DFT (r2SCAN) run on cubic Ta2NbRe(331) surface (#225) finished: work function = 4.17 eV
DFT (r2SCAN) run on Rh(100) surface finished: work function = 5.10 eV; vs experiment: work function = 5.3 eV (single crystal, (100) face, recommended from several methods)
DFT (r2SCAN) run on NbPt3 (Pmmn), (012) surface finished: work function = 5.03 eV
DFT (r2SCAN) run on tetragonal Cr3GaN(110) surface (#115) finished: work function = 4.17 eV
DFT-PBEsol run on orthorhombic TaV3C(101) surface (#62) finished: work function = 3.88 eV
DFT (r2SCAN) run on Sc2CoZn (P4/mmm), (110) surface finished: work function = 3.77 eV
DFT (r2SCAN) run on BiSc2O2 (I4/mmm), (001) surface finished: work function = 5.30 eV
DFT-PBEsol run on B20 NiSi(110) surface, nonmagnetic calculation finished: work function = 4.78 eV; vs experiment: NiSi (Pnma): work function = 4.82 eV
DFT (r2SCAN) run on LuPd3 (Pm-3m), (110) surface finished: work function = 4.17 eV
r2SCAN+rVV10 run on orthorhombic Nb14S5(100) surface (#62) finished: work function = 4.33 eV
DFT-PBEsol run on CaNbO3 (Pnma), (100) surface finished: work function = 2.92 eV
r2SCAN+rVV10 run on trigonal Hf2N(0001) surface (#164) finished: work function = 4.79 eV